First-principles data

| crystal | theory | nearest Hf neighbor distance at the minimum-energy binding site [angstrom] | zad − z_top(clean) at the lowest-energy site [angstrom] | absolute value of the Hirshfeld-projected spin moment on the adatom, most stable site [μB] | hcp-site energy referenced to the fcc site [eV] |
|---|---|---|---|---|---|
| nitrogen adatom on hafnium (0001) | DFT-PBEsol | 2.02 | 1.04 | 0.00 | 0.028 |